DFT results

At the CCSD(T)//ωB97X-D3(BJ) level, dissociative ionization of gaseous BF(NH3) by electron impact to give BF + NH3⁺ + 2 e⁻ (remark: not checked against measurements) shows a thermochemical threshold E_th(0 K) of 10.16 eV.

At the r²SCAN on r²SCAN+rVV10 geometries level, a free-standing (011) slab of polar orthorhombic (Pca21) ZrO2 with 8 cation layers (polar axis [001], replacements of 3 O by 2 N, 1 per side per 38 Å² cell) (remark: not checked against measurements; it may have no barrier to the lower form; only metastable) shows a ΔE_vac (P+ surface minus P− surface) of -0.96 eV.

According to PBEsol, B migration by the interstitial mechanism in MgO (Fm-3m) (path: the lowest for long-range travel, charge -1) (remark: the supercell may bias an open shell's anisotropy; not checked against measurements) has a minimum eigenvalue of ΔP_ij = P_ij(saddle) − ⟨P_ij(ground state)⟩, averaged over orientations, P being the elastic dipole tensor (positive for expansion) of -8.2 eV, a middle principal value of the elastic dipole difference between the transition state and the orientational average of the ground state, positive for expansion of 1.4 eV and a largest principal value of the saddle-point elastic dipole tensor relative to the orientationally averaged ground-state dipole tensor (positive for lattice expansion) of 14.2 eV.

According to PBEsol ΔSCF on HSE06 geometries, a Si atom (bonded to 1 F at 1.61 Å and 3 Si at 2.36 to 2.42 Å; bonded to the added F; 0.8 Å into the Si from the interface) at a Si dangling bond (backed by three Si) with added F (charge 0; 0.1 Å into the Si from the interface) in a stack of SiO2/Si(001) (model 3) (remark: atoms' shifts narrowly missed their lab check; one small model of the interface; the frozen core made Si's shifts 12% too large in test molecules) has a ΔE_B(Si 2p) relative to the same atom in the defect-free system of 0.98 eV, a contribution of initial-state effects to the silicon 2p XPS shift compared with the same atom without the defect of 0.86 eV and a ΔE_B^final(Si 2p), screening term only, vs. the same atom without the defect of 0.12 eV.

At the ωB97M-V/SMD//B3LYP-D4 level, the second transition state in the aqueous cleavage of the Sn-O bond of Sn(OH)3-OSn(OH)3 (a cluster model of SnO2) by HO2⁻ (keeping its O-O bond) (3 further explicit waters, etchant at 1 mol/L, a path on which the metal first binds the new group; at this point: 2 H transfers) shows a Wiberg bond index of the Sn–O bond to the leaving group of 0.31, a q_IAO(central Sn) of 1.91 e and an intrinsic atomic orbital (IAO) charge of the departing oxygen of -0.86 e.

According to r2SCAN, Cu substituted for Si at the (211) twin boundary of C11b-type MoSi2 (X_Si substitutional at the GB, distance to GB plane 3.4 Å, one X atom per 0.85 nm²) (remark: not checked against measurements) has a bulk-to-segregation-site energy difference for the solute, substitutional in bulk MoSi2 as reference (negative = exothermic segregation) of -0.30 eV.

According to LDA on r²SCAN geometries, the γ-line for a rigid shift of 1/2[1-10] on the (110) plane of BeTe (F-43m) (remark: not checked against measurements) has an unstable stacking fault energy γ_usf with relaxation only normal to the slip plane of 1454 mJ/m².

According to B2GP-PLYP-D3(BJ)//ωB97X-D3(BJ), vapor-phase HfH3(SH) splitting into neutral HfH3 and SH fragments (remark: not checked against measurements) has a bond dissociation energy (BDE) at 0 K of 4.37 eV.

At the PBE0-D3(BJ)//ωB97X-D3(BJ) level, the appearance of Cl⁺ from gaseous NbCl5(OH2) under electron impact (co-products: NbCl4(OH2) + 2 e⁻) (remark: not checked against measurements) shows a thermochemical threshold E_th(0 K) of 15.84 eV.

At the r²SCAN+rVV10 level, wurtzite AlN co-doped with Zn (8.33% of cation sites) and Si (8.33% of cation sites) ((0001) film biaxially strained by -3%, one Al40Zn4Si4N48 SQS, P reversal in 48 f.u., lowest path found, path unconstrained) (remark: not checked against measurements) shows a ferroelectric switching barrier of 97.5 meV per formula unit.

At the transition-state theory on r²SCAN+rVV10 level, MoO2Cl2 adsorbed on a full inhibitor layer of (dimethylamino)trimethylsilane (bound by SiMe3(NMe2) + H* → SiC3H9* + C2H7N; 3.4 per nm²), less one molecule per cell, on amorphous InGaZnO4 surface with an OH density of 6.9 nm⁻² (surface cell area 1.16 nm², p = 10 Pa) (remark: not checked against measurements; one patch of a glass that a learned potential made; the slab has a lower form; with estimated vibrations) shows a log10 of the equilibrium site occupancy (fraction of sites) by the intact molecule at 400 °C, neglecting reactions of -3.2.

At the r²SCAN+rVV10 level, a Ga atom (bonded to 3 C, and to O of the surface) of intact adsorbed GaEt3 on hydroxylated α-Al2O3(0001), with 15.3 bridging OH per nm² (coverage 0.73 per nm²) shows a bond distance R(Ga–C) of 2.01 Å, a length of the Ga-O bond to the substrate of 2.13 Å and a perpendicular height above the outermost heavy atom of the adsorbate-free substrate of 2.3 Å.

According to rev-vdW-DF2, an interstitial nitrogen impurity just beneath the (111) face of iridium (6 N* per cell, areal density 10.3 nm⁻², weakest-binding one moved to its minimum-energy site 2.15–4.3 Å under the surface, other N* staying adsorbed) has a largest atomic displacement in the host lattice caused by all the cell's nitrogen atoms together of 0.45 Å and a lattice distortion energy of the host per cell, induced by all N atoms together of 3.05 eV.

According to r2SCAN, polar orthorhombic (Pca21) ZrO2 with Ca on 3.12% of the cation sites and compensating vacancies on 1.56% of the O sites ((111) film at +1% biaxial strain, one quasi-random Zr31CaO63 cell, single domain, axis 1 the long one and 3 along the polarization as counted from fluorite) (remark: not checked against measurements) has an effective piezoelectric coefficient d33,f of a clamped film along the film normal of -1.62 pm/V.

According to RPBE, W_5/β-Mo2N(001) (bare surface) (not reacted with the substrate) (remark: the same calculation in r2SCAN+rVV10 missed its lab check; rests on an intact structure that is metastable against reacting with the surface) has an energy of the heaped or upright form less the flat-lying form of -0.41 eV.

At the HSE06 level, the C_O-F_i associate in monoclinic HfO2 (charge 0, spin 1/2, on the O site with 3 Hf at a mean 2.08 Å, about C1 symmetry, nucleus: O with 3 Hf at 2.02 to 2.11 Å, 2.69 Å from the atom with the most spin) (remark: a lower, rearranged state exists) shows a smallest-magnitude principal value of the ¹⁷O hyperfine tensor of -5.94 MHz, a ¹⁷O principal hyperfine coupling constant (middle by magnitude) of -6.09 MHz, a ¹⁷O HFC principal value A_ii (greatest in magnitude) of -14.4 MHz and a core contribution to the ¹⁷O Fermi contact term of 1.99 MHz.